Computed values

| Formula | Symmetry | Case | Functional | Remark | Result |
|---|---|---|---|---|---|
| amorphous indium-gallium oxide (2:1 In:Ga) | - | O atom (bonded to 2 In and 1 Ga; 3.47 Å from the defect) at interstitial H (charge -1; as a hydroxyl; nearest metals In at 2.8 Å, In at 2.9 Å, Ga at 2.9 Å, In at 3.0 Å and In at 3.1 Å) | DFT (r2SCAN) | not checked against measurements; a learned potential made the glass; metals trap two of the electrons, and in HSE06 such forms are almost never as stable as charge +1; includes a lasting rearrangement of the glass; without the cell's charged background, about 0.2 eV higher per unit of positive charge; with the core hole its sign may differ | initial-state O 1s binding-energy shift (relative to its element's mean in the defect-free film) -0.09 eV; initial-state O 1s binding-energy shift (relative to the same atom without the defect) -0.02 eV |
| amorphous indium-zinc oxide (1:3 In:Zn) | - | O atom (bonded to 1 In and 3 Zn at 1.96 to 2.13 Å), defect-free, quenched sample 7 | HSE06 on r2SCAN geometries | such values missed their lab check; a learned potential made the glass | quadrupole coupling C_Q of ¹⁷O 3.59 MHz |
| SiCH₃ adsorbed on Si-terminated IrSi(011) (axes b < a < c) carrying 12.7 preadsorbed Si per nm² | - | 1.57 nm² cell | rev-vdW-DF2 | the surface itself rearranges | shortest bond from adsorbate Si to surface Si 2.33 Å; C-H bond length within the adsorbate 1.10 Å; C-Si bond length within the adsorbate 1.88 Å |
| monoclinic HfO2 | P21/c | F on O's site next to La on Hf's site, charge -1, spin 1/2, on the O site with 3 Hf at a mean 2.08 Å, about C1 symmetry, nucleus: O with 4 Hf at 2.12 to 2.29 Å, 2.12 Å from the atom with the most spin | hybrid DFT (HSE06) | this charge is never the stable one | principal ¹⁷O hyperfine value (smallest in size) 2.54 MHz; principal ¹⁷O hyperfine value (middle in size) 3.98 MHz; principal ¹⁷O hyperfine value (largest in size) -18.2 MHz; core-polarization part of the isotropic ¹⁷O hyperfine coupling 4.12 MHz |
| SiO₂ (amorphous, surface OH: 4.1 nm⁻²) | - | band of the bend of OH bonded to Si (the lower in wavenumber of 2 such; 2 modes per cell) at the reacting site after the step O-H* + SiMe3(OMe) → O-SiMe2(OMe)* + CH4, 1.5 nm² cell | DFT (PBEsol) | not checked against measurements; one small patch, and a learned potential made the glass; the product may have lower forms; rough, from few k-points | infrared intensity (per cell, summed over both in-plane directions) 21 km/mol |
| ruthenium monoaluminide | Pm3̄m, cubic | F at a vacancy of Ru near Ru on Al's site | DFT (r2SCAN) | not checked against measurements; it's magnetic in only some functionals | formation energy relative to that of F on Al's site -1.75 eV |
| clean c-TaN(100) with a distorted structure | - | Cl atom (bonded to Si) of intact adsorbed SiCl4, coverage 0.65 per nm² | r2SCAN on r2SCAN+rVV10 geometries | the thin slab distorts; the surface is metastable, as it has a lower form; partly dissociated, with a bond stretched by over 18%; at best metastable, as a reacted form is lower | Bader charge of Cl (ground state) -0.74 e; Bader charge of Cl (with the core hole, counting its charge) -0.07 e; adsorbate's gain of Bader electrons with the core hole (which overstates the charge transfer) 0.61 |
| gas-phase reaction between VOCl₃ and Si₂H₆ yielding the addition product V(SiH₃O)(SiH₃)Cl₃ | - | - | PW6B95-D3(BJ)//ωB97X-D3(BJ) | not checked against measurements; a species has a lower, rearranged form | reaction enthalpy at 298 K -37.2 kJ/mol |
| Si₀.₅Ge₀.₅ grown pseudomorphically on Si(001) | - | Ge atom (bonded to 3 Si at 2.40 to 2.69 Å and 1 Ge at 2.45 Å; 3.5 Å from the defect's centre; 4.7 Å into the Si0.5Ge0.5 from the interface) at a Ge vacancy (charge -2; 2.1 Å into the Si0.5Ge0.5 from the interface) in a stack | HSE06 ΔSCF | atoms' shifts narrowly missed their lab check; one small model of the interface | core-level Ge 2p binding-energy shift (relative to the mean line inside the Si0.5Ge0.5 without the defect) -0.90 eV |
| hydroxylated bixbyite In₂O₃(111) with 3.4 bridging OH nm⁻² | - | reaction O-H* + SiCl4 → O-SiCl3* + HCl (first ligand exchange), 1.78 nm² cell | r2SCAN+rVV10 | - | length of the new Si-O bond in the product 1.58 Å |
| interstitial O near the interface of amorphous HfO2 on amorphous In3GaZn2O8 | - | 4.3 Å into the amorphous In3GaZn2O8 from interface 2, bonded to 1 In + 2 O at charge +2, bonded to 3 In + 1 Zn at charge -2 | hybrid DFT (HSE06) | one site in one model; includes a wider rearrangement of the stack; not converged with the cell's size; this method missed its lab check | effective correlation energy U (charge -1) -0.94 eV |
| anatase (titania) | - | Cu_Ti center, net spin 2 μB at charge -1 and 1 μB at charge -2 | DFT (r2SCAN) | the carrier changes its orbital on the way; the host also self-traps holes; such barriers missed their lab check, and real ones can be far lower | Marcus capture barrier (hole capture at charge -2) 0.10 eV |
| SrTiO₃(001) (tetragonal, SrO-terminated), starting from the bare surface, with 9.9 O per square nanometre exchanged for 2 F apiece | - | 1.21 nm² cell | r2SCAN+rVV10 | a rebuilt layer, which a real surface needn't reach | mean Bader charge before the modification (surface Sr bonded to 1 F of the added atoms) 1.63 e; mean Bader charge after the modification (surface Sr bonded to 1 F of the added atoms) 1.63 e; mean length of the intact back bonds to O before the modification (surface Sr bonded to 1 F of the added atoms) 2.731 Å; mean length of the intact back bonds to O after the modification (surface Sr bonded to 1 F of the added atoms) 2.726 Å |
| Ta substituting for W in amorphous W₃₉Si₂₃N₃₈ | - | mean over sites | DFT (r2SCAN) | a learned potential made the glass | Bader charge of Ta 1.45 e; Bader volume of Ta 13.4 Å³; magnetic moment of Ta 0 μB; distance from Ta to its nearest atom 2.08 Å |
| dimethylaminosilane (DMAS) adsorbed on a bare Cu(110) slab | - | coverage 0.93 per nm², intact | r2SCAN+rVV10 | at best metastable, as a reacted form is lower in r2SCAN+rVV10 | net Bader charge on the adsorbate -0.30 e; work function change on adsorption -0.61 eV |
| amorphous gallium-zinc oxide (5:1 Ga:Zn) | - | O atom (bonded to 2 Ga and 1 Zn; 2.53 Å from the defect) at an O vacancy holding two H (charge 0; as two H on metals; the missing O was bonded to 3 Ga; nearest metals Ga at 1.8 Å, Ga at 2.1 Å, Ga at 2.2 Å, Ga at 3.1 Å and Zn at 3.4 Å) | DFT (r2SCAN) | not checked against measurements; a learned potential made the glass; with the core hole its sign may differ | initial-state O 1s binding-energy shift (relative to its element's mean in the defect-free film) 0.03 eV; initial-state O 1s binding-energy shift (relative to the same atom without the defect) -0.22 eV |
| pseudomorphic Al₀.₂₅Ga₀.₇₅N layer on a GaN(0001) substrate | - | Ga atom (bonded to 1 H at 1.82 Å and 4 N at 1.97 to 2.03 Å; bonded to the added H; 1.6 Å into the GaN from the interface at the N face (000-1) of GaN) at interstitial H (charge -1; 2.3 Å into the GaN from the interface at the N face (000-1) of GaN) in a stack | PBEsol ΔSCF on HSE06 geometries | atoms' shifts narrowly missed their lab check; one small model of the interface; the alloy is an ordered stand-in | core-level Ga 2p binding-energy shift (relative to the mean line inside the GaN without the defect) -0.70 eV; initial-state part of the Ga 2p shift (relative to the mean line inside the GaN without the defect) -0.69 eV; final-state (screening) part of the Ga 2p shift (relative to the mean line inside the GaN without the defect) -0.01 eV |
| splitting of surface-bound N2H4 into 2 surface-bound NH2 fragments on molybdenum(321) with a pre-existing iodine coverage of 6.3 atoms per nm² | - | 1.11 nm² cell | harmonic transition-state theory on r2SCAN+rVV10//rev-vdW-DF2 | the same calculation in rev-vdW-DF2 missed its lab check on clean surfaces' barriers; the barrier may be too high, as the path starts above the reactants' lowest state; any barrier to entering the layer is left out | log10 of the reaction probability per collision from the gas (300 °C, if the layer doesn't block it) 0.0 |
| the gas-phase ligand exchange Ru(acac)2(CO)2 + AlCl3 → Ru(acac)Cl(CO)2 + Al(acac)Cl2 | - | acac: acetylacetonate | ωB97X-D3(BJ) | - | reaction entropy at 298 K and 1 bar 25.5 J/(mol K); zero-point contribution to the reaction enthalpy -0.3 kJ/mol |
| gaseous GeH2I2 | - | name: diiodogermane | G0W0@ωB97X-D3(BJ)//ωB97X-D3(BJ) | - | binding energy of occupied level 1 (counted from the highest, with levels of like energy grouped) 9.7 eV; binding energy of occupied level 2 (counted from the highest, with levels of like energy grouped) 10.1 eV; binding energy of occupied level 3 (counted from the highest, with levels of like energy grouped) 10.3 eV; binding energy of occupied level 4 (counted from the highest, with levels of like energy grouped) 11.9 eV; binding energy of occupied level 5 (counted from the highest, with levels of like energy grouped) 12.4 eV; binding energy of occupied level 6 (counted from the highest, with levels of like energy grouped) 13.5 eV |
| F-terminated Si₀.₅Ge₀.₅(100)-(2×1) surface with one F per dimer atom | - | etch step F2(g) → F (on a further Ge and a further Si) + F (on the site's own Si), with the surface's Ge-Si parted (the first reaction of F2 near the Si-Ge dimer bond of (*Ge)2(*GeF)SiF), near the site: one Ge atom starts bonded to F at 1.74, Si at 2.40, Si at 2.41, Si at 2.46 Å, 1.22 nm² cell | r2SCAN+rVV10 | this method missed its lab check on barriers; another bond may react more easily; one random arrangement of the alloy; the saddle may be that of another motion | activation barrier (from the adsorbed state) 0.06 eV; transition-state energy (relative to the separated reactants) -0.16 eV; reverse barrier 6.78 eV; overall barrier (largest rise from any state to a later one) 0.06 eV |
| Al2SbAs | P-4m2 | interstitial Mn, an ordered alloy | r2SCAN+rVV10 with HSE06 band edges | a lower state may be missing; spin-orbit coupling matters here, and is left out; less sure for a partly filled d or f shell | transition level above valence band (+2/+1) 0.75 eV; transition level below conduction band (+2/+1) 0.58 eV |
| H transfer from adsorbed CH₃CH(CH₃)OH to the surface, leaving adsorbed CH₃CH(CH₂)OH, on Ru(0001) already bearing 1.9 MeCp ligands per square nanometer | - | 1.59 nm² cell | RPBE//rev-vdW-DF2 | the reactant is unbound in this method, so this means little | activation barrier from the adsorbed reactant 1.19 eV |
| Si on Ga's site with added H near the interface of amorphous SiO2 on β-Ga2O3(-201) | - | 2.5 Å into the β-Ga2O3 from interface 1 | DFT (r2SCAN) | one site in one model; its depth differs with its charge; not checked against measurements | passivation reaction energy (negative if exothermic) exchanging atoms with H2 molecules (Fermi level at mid-gap of β-Ga2O3) -0.91 eV |